Simulation summary

At the DFT (PBE) level, ordered K0.5Na0.5In0.5Al0.5 in I-4m2, #119 shows a density of states within about 0.4 eV of the Fermi energy of 0.200 states/eV per atom.